Calculated properties

Formula & Symmetry & System & Theory & Remark & Result \\
\hline
the reaction Ni(acac)2* → Ni(CH3C(O)CC(CH3)O)(acac)* + H* on Al/Ni-terminated NiAl(110) precovered with 1.2 acac per nm² & - & 1.64 nm² cell, acac: acetylacetonate & rev-vdW-DF2 & this method missed its lab check on clean surfaces' barriers; the barrier may be far too high, as the path may not begin at the reactant's lowest pose & intrinsic activation energy of the surface step, from the adsorbed reactant 2.10 eV \\
diamond cubic Si & Fd-3m & Pt on Si's site next to interstitial Li, charge 0, spin 1/2, about C1 symmetry, nucleus: Si with 4 Si at 2.35 to 2.36 Å, 5.96 Å from the atom with the most spin, mean of 2 alike & PBEsol on HSE06 geometries & the ground state is unsure; the isotropic part lacks core polarization & Si-29 contact hyperfine constant -29.6 MHz; anisotropic HF interaction constant b for ²⁹Si (defined by A∥ = a + 2b) -3.73 MHz \\
InSb (F-43m) with S on 3.12% of the Sb sites (4.5×10²⁰ cm⁻³) & - & periodic array of neutral dopants, at the undoped r2SCAN+rVV10 lattice, no spin-orbit coupling & r²SCAN & the same calculation in HSE06 missed its lab check; the doped cell's gap is inverted & computed change in the gap between the host-like VBM and CBM on doping -0.148 eV \\
monoclinic hafnium dioxide & - & complex of a substitutional scandium impurity at the hafnium site and a copper interstitial defect (Sc_Hf–Cu_i), charge -1, spin 1/2, about C1 symmetry, nucleus: Sc with 7 O at 2.11 to 2.31 Å and 1 Cu at 2.58 Å, part of the defect, 2.58 Å from the atom with the most spin & r2SCAN on HSE06 geometries & this charge is never the stable one & atomic spin population (Voronoi partitioning) 0.007 electrons \\
Sn substituting for Al at the (211) twin boundary in θ-CuAl2 & - & 2.71 solute atoms per nm² & r²SCAN & may include another fault beside the boundary & smallest distance between an tin atom and any copper atom 2.60 Å; smallest distance between an tin atom and any aluminum atom 2.79 Å; GB expansion along the plane normal, referenced to the clean GB 0.14 Å \\
amorphous phase of In-Ga-Zn-O with 10:1:1 cation stoichiometry & - & In atom (bonded to 4 O; to 5 O without the defect; 2.69 Å from the defect) at an O vacancy holding one H (charge +1; as H on metal; the missing O was bonded to 2 In and 1 Ga; nearest metals Ga at 2.0 Å, In at 2.3 Å, In at 2.7 Å, Zn at 3.7 Å and Ga at 3.8 Å) & HSE06 on r2SCAN geometries & such values missed their lab check, which had only other elements; a learned potential made the glass & indium-115 quadrupolar coupling C_Q -325 MHz \\
Ag & Fm-3m & Mo on Ag's site at the 1/2⟨110⟩ edge dislocation, Burgers vector 1/2⟨110⟩, line along ⟨112⟩, glide plane (111), one defect per 9.9 Å of line & GGA-PBEsol & - & shortest interatomic distance to Mo in the bulk crystal 2.84 Å; q_Löwdin(Mo), bulk -0.28 e; m_Hirshfeld(Mo) in the bulk 1.04 Bohr magnetons \\
sinoite (disilicon dinitride oxide) & - & complex of a nitrogen-on-oxygen antisite defect and a nitrogen-on-oxygen antisite defect (N_O–N_O), charge -1, spin 1/2, about Cs symmetry, nucleus: O with 2 Si at 1.62 Å, 5.19 Å from the atom with the most spin, mean of 2 alike & r2SCAN on HSE06 geometries & this charge is never the stable one & quadrupolar coupling constant χ of oxygen-17 -5.06 MHz; atomic spin population (Voronoi partitioning) 0.003 electrons \\
Sc-O hydrolysis step in acidic wet etching of Sc2O3 (modeled by the ScCl2(H2O)-OSc(OH)2(H2O) cluster) with aqueous H3O⁺ & - & 3 extra explicit H2O, [etchant] = 1 M, hydrolysis pathway & PBE0-D3(BJ)/SMD//B3LYP-D4 & this method missed its lab check; the change with temperature is unreliable; the metal has fewer neighbors than in many solids, so may react far more easily than its film; the metal may hold too few waters; ωB97M-V's barriers on metals are below measured ones; forms with a further bridge, which can be much lower, were left out & common logarithm of the transition-state theory (TST) rate per bond per second in 1 molar etchant at 80 °C 5.3; common logarithm of the transition-state theory (TST) rate per bond per second in 1 molar etchant at 160 °C 6.5 \\
otherwise H-covered Si(001)-2×1 & - & reaction F* + H* → HF(g) (recombinative desorption) at facing atoms of two dimer rows (Si-F and Ge-H), 2.36 nm² cell & r2SCAN+rVV10 & - & saddle-point distance R(F···H) of the bond formed in the reaction 1.07 Å; TS bond length of the scissile Ge-H bond 2.17 Å; TS bond length of the scissile Si-F bond 2.08 Å \\
InGaZnO4 glass & - & reaction Zn-O + NH3 → Zn-NH2 + H-O of one molecule with one Zn-O bond, Zn–O scission at a site chosen as representative, 2.01 Å bond, target Zn bound to 4 O, leaving-group O shared by 2 Zn and 2 In at 107°, 118° and 127° to the cleaved bond & PBE0-D3(BJ) on r2SCAN+rVV10 geometries & a learned potential made the glass; the molecule falls apart with next to no barrier & computed HOMO–LUMO gap of the product cell at Γ 3.33 eV \\
the reaction Mo((CH3)3CNH)((CH3)3CN)N* + H* → Mo((CH3)3CN)N* + (CH3)3CNH2* on Mo/N-terminated β-Mo2N(001) & - & - & RPBE//rev-vdW-DF2 & this method puts whole depositions too far uphill; the program warned about an electronic state & ΔrE for separately adsorbed species 0.58 eV \\